Simulation summary

## TiCrGe (Pnma, no. 62)
r2SCAN results
zz component of the Ti electric-field-gradient tensor in its principal axis system: 0.80 ×10²¹ V/m²
electric field gradient asymmetry η at the titanium nucleus: 0.89
absolute value of eQV_zz/h at the titanium nucleus: 4.78 MHz
frequency of the uppermost Ti NQR line: 0.937 MHz
zz component of the Cr electric-field-gradient tensor in its principal axis system: -1.23 ×10²¹ V/m²
electric field gradient asymmetry η at the chromium nucleus: 0.02

## La<sub>6</sub>Co<sub>13</sub>Tl (I4/mcm, no. 140)
r2SCAN results
zz component of the Tl electric-field-gradient tensor in its principal axis system: -5.73 ×10²¹ V/m²
electric field gradient asymmetry η at the thallium nucleus: 0.00

## alpha-HgI<sub>2</sub>
r²SCAN+rVV10 results
zz component of the I electric-field-gradient tensor in its principal axis system: -51.2 ×10²¹ V/m²
electric field gradient asymmetry η at the iodine nucleus: 0.44
absolute value of eQV_zz/h at the iodine nucleus: 852 MHz
frequency of the uppermost I NQR line: 247 MHz

## Ti<sub>2</sub>FePt (P4/mmm, no. 123)
r2SCAN results
zz component of the Ti electric-field-gradient tensor in its principal axis system: 0.06 ×10²¹ V/m²
electric field gradient asymmetry η at the titanium nucleus: 0.00
absolute value of eQV_zz/h at the titanium nucleus: 0.330 MHz
frequency of the uppermost Ti NQR line: 0.071 MHz
zz component of the Fe electric-field-gradient tensor in its principal axis system: 1.99 ×10²¹ V/m²
electric field gradient asymmetry η at the iron nucleus: 0.00

## Y2Co14Ga3 (R3m)
r2SCAN results
zz component of the Ga electric-field-gradient tensor in its principal axis system: -6.17 ×10²¹ V/m²
electric field gradient asymmetry η at the gallium nucleus: 0.22
absolute value of eQV_zz/h at the gallium nucleus: 25.5 MHz
frequency of the uppermost Ga NQR line: 12.8 MHz

## Cs<sub>3</sub>Na<sub>3</sub>CdBr<sub>8</sub> (R-3m, no. 166)
r²SCAN+rVV10 results
zz component of the Cs electric-field-gradient tensor in its principal axis system: -12.4 ×10²¹ V/m²
electric field gradient asymmetry η at the cesium nucleus: 0.26
absolute value of eQV_zz/h at the cesium nucleus: 1.03 MHz
frequency of the uppermost Cs NQR line: 0.218 MHz
zz component of the Na electric-field-gradient tensor in its principal axis system: 0.30 ×10²¹ V/m²
electric field gradient asymmetry η at the sodium nucleus: 0.01

## Ca<sub>3</sub>RhIn<sub>3</sub>Sn<sub>2</sub> (P-62m, no. 189)
r2SCAN results
zz component of the In electric-field-gradient tensor in its principal axis system: -9.35 ×10²¹ V/m²
electric field gradient asymmetry η at the indium nucleus: 0.19
absolute value of eQV_zz/h at the indium nucleus: 175 MHz
frequency of the uppermost In NQR line: 29.0 MHz
zz component of the Sn electric-field-gradient tensor in its principal axis system: -22.0 ×10²¹ V/m²
electric field gradient asymmetry η at the tin nucleus: 0.00

## Ca<sub>3</sub>Mg<sub>9</sub>Pd<sub>2</sub> (Immm, no. 71)
r2SCAN results
zz component of the Pd electric-field-gradient tensor in its principal axis system: -5.75 ×10²¹ V/m²
electric field gradient asymmetry η at the palladium nucleus: 0.64
absolute value of eQV_zz/h at the palladium nucleus: 91.7 MHz
frequency of the uppermost Pd NQR line: 25.7 MHz

## YAuO2 (P63/mmc)
r2SCAN results
zz component of the Y electric-field-gradient tensor in its principal axis system: 13.3 ×10²¹ V/m²
electric field gradient asymmetry η at the yttrium nucleus: 0.00
zz component of the O electric-field-gradient tensor in its principal axis system: 8.54 ×10²¹ V/m²
electric field gradient asymmetry η at the oxygen nucleus: 0.00
absolute value of eQV_zz/h at the oxygen nucleus: 5.29 MHz
frequency of the uppermost O NQR line: 1.59 MHz

## Mo<sub>3</sub>Al<sub>2</sub>GeSi<sub>3</sub> (C2, no. 5)
r2SCAN results
zz component of the Al electric-field-gradient tensor in its principal axis system: -1.64 ×10²¹ V/m²
electric field gradient asymmetry η at the aluminum nucleus: 0.15
absolute value of eQV_zz/h at the aluminum nucleus: 5.82 MHz
frequency of the uppermost Al NQR line: 1.74 MHz
zz component of the Ge electric-field-gradient tensor in its principal axis system: -8.32 ×10²¹ V/m²
electric field gradient asymmetry η at the germanium nucleus: 0.47

## HfNb<sub>3</sub>Co<sub>8</sub> (P3m1, no. 156)
r2SCAN results
zz component of the Hf electric-field-gradient tensor in its principal axis system: 1.05 ×10²¹ V/m²
electric field gradient asymmetry η at the hafnium nucleus: 0.00
absolute value of eQV_zz/h at the hafnium nucleus: 85.8 MHz
frequency of the uppermost Hf NQR line: 18.4 MHz

## CsPdTc<sub>2</sub>O<sub>8</sub> (C2/m, no. 12)
r2SCAN results
zz component of the Cs electric-field-gradient tensor in its principal axis system: -10.2 ×10²¹ V/m²
electric field gradient asymmetry η at the cesium nucleus: 0.41
absolute value of eQV_zz/h at the cesium nucleus: 0.844 MHz
frequency of the uppermost Cs NQR line: 0.178 MHz
zz component of the Tc electric-field-gradient tensor in its principal axis system: 2.49 ×10²¹ V/m²
electric field gradient asymmetry η at the technetium nucleus: 0.13